DFT results

* reaction Ru(acac)3* → Ru(acac)2* + acac* on Al/Ru-terminated RuAl(110), acac: acetylacetonate: rev-vdW-DF2 length of the breaking Ru-O bond in the transition state 3.01 Å, TS imaginary mode frequency with a frozen slab (absolute value) 30 cm^-1, net atomic Bader charges summed over the adsorbate in the transition state -2.30 e, ΔZPE‡ (forward) 0.01 eV
* post-reaction complex of the gas-phase protolysis Pt(CH3O)F5 + CH3OH → Pt(CH3O)2F4 + HF, triplet: ωB97M-V//ωB97X-D3(BJ) (remark: not checked against measurements; a species has a lower, rearranged form; strong spin-orbit coupling is left out) enthalpy at 298 K with respect to the infinitely separated reactants -157.2 kJ mol⁻¹
* one Y atom on a free-standing octahedral (1T) TiS2 monolayer missing one S atom from its upper face: rev-vdW-DF2 on r2SCAN+rVV10 geometries (remark: the same calculation in r2SCAN+rVV10 missed its lab check) Eb at the lowest-energy site, relative to the free atom (positive = bound) 5.91 eV, relative energy of the permeation transition state (reference: isolated atom) -4.09 eV, most favorable site energy, adatom on the perfect sheet as reference 0.50 eV, transition-state energy for passing through the sheet, relative to an adatom on the pristine sheet 2.32 eV
* decomposition of H2O2* to OOH* + H* over Ir(111) in the presence of coadsorbed cyclopentadienyl (Cp) at 1.9 nm⁻², 1.61 nm² cell: harmonic transition-state theory on r2SCAN+rVV10//rev-vdW-DF2 (remark: the same calculation in rev-vdW-DF2 missed its lab check on clean surfaces' barriers; the layer has a lower arrangement that the search missed) log10(kf/s⁻¹) at 200 °C 9.1, log10(kf/s⁻¹) at 300 °C 9.7, log10(kf/s⁻¹) at 400 °C 10.1
* wurtzite GaN [P6_3mc], silicon–indium complex (Si_Ga–In_Ga), charge +1, C1 symmetry, local vibrational mode: the 2nd highest of 7, mainly a stretch of N-Si: r2SCAN harmonic wavenumber 791 cm^-1, harmonic LVM frequency ω with ³⁰Si instead of ²⁸Si as the defect Si atom 785 cm^-1, harmonic frequency ω with nitrogen-15 substituted for one nitrogen-14 atom at a distance of 1.77 Å from the defect's silicon 778 cm^-1
* dimerized Ge(100)-(2×1) with one terminal Ge-H bond per dimer atom, etch step (*Ge)2GeH2 → the surface without it + GeH2(g) (GeH2 leaving; once the site has reacted with 1 H2), 1.28 nm² cell: RPBE//r2SCAN+rVV10 (remark: r2SCAN+rVV10 missed its lab check on barriers; a lower path may exist; no saddle was found) Ea 2.68 eV
* F-terminated monoclinic HfO2(001) (7.6 bridging F/nm²), C atom (bonded to O and 2 C; one of 2 alike) of intact adsorbed acetylacetone (enol), coverage 0.95 per nm²: HSE06 ΔSCF on r2SCAN+rVV10 geometries (remark: not checked against measurements; one of several forms of this termination; the surface is metastable, as it has a lower form; less sure, as electrons probably drifted into a level that the hole pulls down) ΔEB C 1s vs. gas-phase Hacac C bonded to O and 2 C (C–O 1.25 Å, C–C 1.43–1.50 Å) 0.67 eV
* clean wurtzite ZnO(10-10), ordered monolayer of the amine C4H11N (R-NH2 → RNH2*, R = butyl), 2.98 molecules per nm², 1 per cell: rev-vdW-DF2 (remark: this kind of calculation missed its lab check) monolayer thickness (top atom of the uncoated surface to top atom of the molecules, excluding H) 3.3 Å